Calculated properties

formula; system; theory; remark; d(Mo–Cl) at the transition state for the bond being cleaved [Å]; magnitude of the TS imaginary frequency with the slab atoms held fixed [cm⁻¹]; q_ads(TS), net Bader charge [e]; E_ZPE(TS) − E_ZPE(IS) [eV]
bond-breaking step MoOCl4* → MoOCl3* + Cl* on aluminum-precovered molybdenum (110), 14.3 Al nm⁻²; 1.12 nm² cell; rev-vdW-DF2; -; 2.65; 51; -3.24; 0.00
elementary step MoCl4* → MoCl3* + Cl* on the Si termination of tetragonal MoSi2(112) at 7.3 nm⁻² H precoverage; 1.24 nm² cell; rev-vdW-DF2; the layer rearranges into a higher form than its reference, and a lower one may exist; 3.15; 54; -0.96; -0.01